Within vdW-DF3-opt2, the (100) surface plane of tetragonal La3 N3 Ni2 P2 [I4/mmm, #139] (thickness t = 7.5 Å) (remark: doubtful: it includes the strain energy of another functional's geometry) is found to have a surface energy of 1.62 J/m².

The (010) surface of Zn4SSe3 [Cm] (5.9 Å film) was studied in HSE06, where its surface energy equals 0.41 J/m².

Within rev-vdW-DF2, the (110) surface plane of orthorhombic In2 Mg1 Ru1 [Cmcm, #63] (thickness t = 9.7 Å) (remark: doubtful: it includes the strain energy of another functional's geometry) is found to have a surface energy of 1.28 J/m².

The (11-20) surface plane of rhombohedral ordered In0.6Al0.4P0.2Sb0.8 [R3m, #160] (thickness t = 4.4 Å) was studied in PBEsol, where its surface energy equals 0.43 J/m².

Within MEAM (force field), the (0001) surface plane of hexagonal Co4 Ni3 [P63/m, #176] (thickness t = 9.9 Å) is found to have a surface energy of 1.70 J/m².

Within MACE-MPA-0 (machine-learned potential), the (111) surface of Rb2RuI6 [Fm-3m] (19.1 Å film) is found to have a surface energy of 0.04 J/m².

Within r2SCAN+D3(BJ)-ATM, the (010) surface plane of wolframite-type MgMoO4 [P2/c, #13] (thickness t = 5.7 Å) is found to have a surface energy of 0.69 J/m².

Within r2SCAN, the (11-20) surface plane of trigonal Br6 Cr1 Mg1 Rb1 [P312, #149] (thickness t = 6.6 Å) is found to have a surface energy of 0.20 J/m².

Within r2SCAN, the (010) surface plane of orthorhombic Mo1 Nb1 W3 [Fmm2, #42] (thickness t = 9.0 Å) is found to have a surface energy of 3.20 J/m².

The (11-20) surface plane of trigonal B1 N2 Sc1 [P3m1, #156] (thickness t = 6.1 Å) was studied in r2SCAN, where its surface energy equals -1.02 J/m².

Within PET-OMat-S (machine-learned potential), the (11-20) surface of Cd4SnS4Se [R3m] (5.8 Å film) (remark: doubtful: the cell's symmetry or starting geometry may have kept it from a lower structure) is found to have a surface energy of 0.47 J/m².

The (100) surface plane of rammelsbergite (NiAs2) (thickness t = 7.1 Å) was studied in PBEsol, where its surface energy equals 1.49 J/m².

Within HSE06, the (10-10) surface plane of trigonal Rh3 Y2 Zr1 [P-3m1, #164] (thickness t = 4.1 Å) (remark: doubtful: it includes the strain energy of another functional's geometry) is found to have a surface energy of 1.50 J/m².

Within r2SCAN, the (100) surface plane of tetragonal La2 Pd1 Rh2 [P4/mbm, #127] (thickness t = 11.0 Å) is found to have a surface energy of 1.07 J/m².

The (010) surface plane of monoclinic Ag1 Al1 Sr2 [P21/m, #11] (thickness t = 4.7 Å) was studied in LDA, where its surface energy equals 0.83 J/m².

In the lab, Cr (bcc, Im-3m) shows a mean surface energy of 2.2 J/m². The (001) surface plane of A15 Cr (thickness t = 12.9 Å) was studied in LDA (remark: doubtful: it includes the strain energy of another functional's geometry), where its surface energy equals 3.92 J/m².

The (100) surface plane of tetragonal Cs1 Li1 Mg1 S2 [I-4m2, #119] (thickness t = 6.2 Å) was studied in r2SCAN, where its surface energy equals 0.69 J/m².

The (11-20) surface plane of hexagonal Ir1 Mg4 Pt1 Si2 [P-6m2, #187] (thickness t = 10.5 Å) was studied in PET-OMat-S (machine-learned potential), where its surface energy equals 1.16 J/m².

Within MEAM (force field), the (010) surface plane of monoclinic Cu1 Ni3 [C2/m, #12] (thickness t = 6.2 Å) is found to have a surface energy of 1.83 J/m².

The (101) surface of RuPt5 [P4/mmm] (8.0 Å film) was studied in PET-OMAD-S (machine-learned potential), where its surface energy equals 2.21 J/m².

The (010) surface plane of monoclinic Ca1 Rb2 Se4 Sn2 [C2/m, #12] (thickness t = 8.3 Å) was studied in BLYP (remark: doubtful: it includes the strain energy of another functional's geometry), where its surface energy equals 0.20 J/m².

The (110) surface of CaV2O6 [C2/c] (14.0 Å film) was studied in HSE12 (remark: doubtful: it includes the strain energy of another functional's geometry), where its surface energy equals 0.39 J/m².

The (100) surface plane of monoclinic Cd1 Hg1 S3 Zn1 [P21, #4] (thickness t = 12.0 Å) was studied in r2SCAN+D3(BJ), where its surface energy equals 0.48 J/m².

The (100) surface of TiIrAl2 [I-4m2] (7.8 Å film) was studied in PET-OMAD-S (machine-learned potential), where its surface energy equals 1.80 J/m².